First-principles data

monoclinic HfSi2O6 [No. 15], cobalt interstitial defect; DFT (r2SCAN); E_bind (single Co interstitial) -4.19 eV; change in cell volume induced by one extra cobalt atom 5.6 Å^3; change in the cell's net magnetic moment due to a single cobalt interstitial 1 μB
orthorhombic CuAsTe [No. 62], (100) surface; DFT-PBEsol; WF 4.38 eV
Sr8As5Cl [I-4]; r2SCAN+rVV10; formation energy -1.56 eV per atom
CuAu-I GaAlAs2, (112) surface; DFT (r2SCAN); E_vac − E_VBM 5.40 eV
RbMg4As2P [P4/mmm]; r2SCAN+rVV10; bulk elastic modulus 32 GPa
ilmenite-type LiAsO3 [R-3]; derived from HSE06, and from the study of self-trapping (r2SCAN, with the carrier's self-interaction removed), with any spin-orbit correction; theoretical separation of the self-trapped hole level from the CBM (any SOC correction included in the gap) 3.67 eV
TaNi2 [I4/mmm]; DFT (r2SCAN); minimum site-exchange energy of two unlike atoms 2.63 eV
orthorhombic Ba2GeN [No. 62]; DFT (r2SCAN); formation energy -0.69 eV per atom
Y2Ir2Al [Immm]; DFT (LDA); formation energy -0.93 eV per atom
orthorhombic Ag3AuTa12O32 [No. 16]; hybrid DFT (HSE06); theoretical bandgap energy 3.26 eV
HfZrO [P21/c], (011) surface; RPBE; RPBE E_ads(NH3, molecular) -0.76 eV
LaSb3Se6 [P21/m], neutral Sb vacancy, Sb-rich; r2SCAN+rVV10; ΔEf 2.02 eV